DFT results

La3CSb (space group P63/mmc) | r2SCAN+rVV10 | elastic constant C11: 94.0 GPa | elastic constant C12: 41.5 GPa | elastic constant C13: 18.5 GPa | elastic constant C33: 97.8 GPa | elastic constant C44: 21.4 GPa